DFT results

r2SCAN+rVV10 predicts that a surface Si atom (bonded to H, Ge and Si, and to C of the adsorbate; 0.1 Å below the adsorbate-free surface's top heavy atom) beside reacted InMe3 (split into CH3In (on Ge) and 2 × CH3 (on Si)) on Si0.5Ge0.5(100)-(2×1), with one H on each dimer atom (coverage 0.82 per nm²) (remark: one random arrangement of the alloy; other products may be lower) has a Si-H bond distance of 1.49 Å, a Si-Ge bond distance of 2.36 Å, a r(Si-Si) of 2.36 Å and a length of the Si-C bond to the adsorbed species of 1.90 Å. r2SCAN+rVV10 gives a Si atom (bonded to H and 3 N) of intact adsorbed SiH(NMe2)3 on Ir(111) (clean surface) (0.98 nm⁻² coverage) (remark: at best metastable, as a reacted form is lower) a Si-H bond distance of 1.65 Å, a Si-N bond distance of 1.69 Å and a height above the topmost non-hydrogen atom of the adsorbate-free surface of 3.4 Å. r2SCAN+rVV10 predicts that a Si atom (in C4H10NSi; bonded to H and N, and to 3 Ru of the surface) of reacted SiH3(NEt2) (split into C4H10NSi (on Ru) and 3 × H (on Ru)) on bare Ru(0001) (coverage 0.99 per nm²) (remark: other products may be lower) has a Si-H bond distance of 1.50 Å, a Si-N bond distance of 1.82 Å, a d_min(Si_ads–Ru_surf) of 2.34 Å, a longest Si–Ru bond length to the surface of 2.67 Å and a height above the topmost non-hydrogen atom of the adsorbate-free surface of 1.9 Å. r2SCAN+rVV10 gives a Si atom (bonded to H and 3 N) of intact adsorbed SiH(NMe2)3 on pristine (0001) facet of α-phase Al₂O₃ (0.73 nm⁻² coverage) a Si-H bond distance of 1.49 Å, a d_min(Si–N) of 1.70 Å, a d_max(Si–N) of 1.85 Å and a height above the topmost non-hydrogen atom of the adsorbate-free surface of 2.9 Å. r2SCAN+rVV10 gives a Si atom (in Cl2HSi; bonded to H and 2 Cl, and to O of the surface) of the adsorbed product of the step O-H* + SiHCl3 → O-SiHCl2* + HCl on α-cristobalite SiO₂(101) slab with single (Q3) silanols at a coverage of 4.9 nm⁻² (0.61 nm⁻² coverage) (remark: the product may have lower forms) a Si-H bond distance of 1.46 Å, a d_min(Si–Cl) of 2.04 Å, a d_max(Si–Cl) of 2.06 Å, a distance from adsorbate Si to the bonded surface O atom of 1.60 Å and a height above the topmost non-hydrogen atom of the adsorbate-free surface of 1.6 Å. r2SCAN+rVV10 gives a surface Si atom (bonded to H, 4 Ni and Si; 0.1 Å above the adsorbate-free surface's top heavy atom; one of 2 alike) beside reacted Si2H6 (split into H4Si2 (on Ni) and 2 × H (on Si)) on bare Pnma-NiSi(010) (shortest cell edge along b) (0.89 nm⁻² coverage) (remark: the thin slab distorts; the surface is metastable, as it has a lower form; other products may be lower) a Si-H bond distance of 1.49 Å, a d_min(Si–Ni) of 2.28 Å, a d_max(Si–Ni) of 2.44 Å and a r(Si-Si) of 2.55 Å. r2SCAN+rVV10 gives a surface Si atom (bonded to H, 3 Co and 3 Si; 0.1 Å below the adsorbate-free surface's top heavy atom) beside reacted SiH3(NiPr2) (split into C6H16NSi (on Co and Si) and H (on Co and Si)) on clean Si-Co-Si trilayer-terminated CoSi₂(111) (0.91 nm⁻² coverage) (remark: other products may be lower) a Si-H bond distance of 1.71 Å, a d_min(Si–Co) of 2.20 Å, a d_max(Si–Co) of 2.24 Å, a d_min(Si–Si) of 2.55 Å and a maximum Si–Si bond length of 2.59 Å. r2SCAN+rVV10 gives a surface Si atom (bonded to H and 2 Si, and to C of the adsorbate; 1.4 Å below the adsorbate-free surface's top heavy atom) beside reacted HCOOH (inserted into a surface Si-Si bond) on Si(100)-(2×1):H,OH with one of each on every dimer and all OH along the same edge of the row (0.85 nm⁻² coverage) (remark: other products may be lower) a Si-H bond distance of 1.49 Å, a d_min(Si–Si) of 2.34 Å, a maximum Si–Si bond length of 2.36 Å and a length of the Si-C bond to the adsorbed species of 1.94 Å. r2SCAN+rVV10 gives a Si atom (in Cl2HSi; bonded to H and 2 Cl, and to 4 W of the surface) of reacted SiHCl3 (split into Cl2HSi (on W) and Cl (on W)) on W(110) (clean surface) (0.88 nm⁻² coverage) (remark: other products may be lower) a Si-H bond distance of 1.69 Å, a d_min(Si–Cl) of 2.06 Å, a d_max(Si–Cl) of 2.29 Å, a d_min(Si_ads–W_surf) of 2.48 Å, a longest Si–W bond length to the surface of 2.98 Å and a height above the topmost non-hydrogen atom of the adsorbate-free surface of 1.9 Å. r2SCAN+rVV10 gives a Si atom (in Cl2HSi; bonded to H and 2 Cl, and to 2 O of the surface) of reacted SiHCl3 (split into Cl2HSi (on O and Zr) and Cl (on Zr)) on hydroxylated m-ZrO₂(1̄11) at a bridging OH coverage of 4.5 nm⁻² (0.75 nm⁻² coverage) (remark: other products may be lower) a Si-H bond distance of 1.50 Å, a d_min(Si–Cl) of 2.15 Å, a d_max(Si–Cl) of 2.21 Å, a d_min(Si_ads–O_surf) of 1.75 Å, a longest Si–O bond length to the surface of 1.77 Å and a height above the topmost non-hydrogen atom of the adsorbate-free surface of 1.0 Å. PBEsol at r2SCAN's lattice gives silicon at the hafnium position adjacent to an interstitial hydrogen atom in m-HfO₂ (charge state -1, C1 symmetry) a Si–H bond length at the defect of 1.420 Å. r2SCAN+rVV10 predicts that a Si atom (in H2ISi; bonded to 2 H and I, and to Ta of the surface) of reacted SiH2I2 (split into H2ISi (on Ta) and I (on Ta)) on adsorbate-free cubic-phase TaN(100) with structural distortion (0.65 nm⁻² coverage) (remark: the thin slab distorts; the surface is metastable, as it has a lower form; other products may be lower) has a Si-H bond distance of 1.49 Å, a Si-I bond distance of 2.69 Å, a distance from adsorbate Si to the bonded surface Ta atom of 2.64 Å and a height above the topmost non-hydrogen atom of the adsorbate-free surface of 2.0 Å.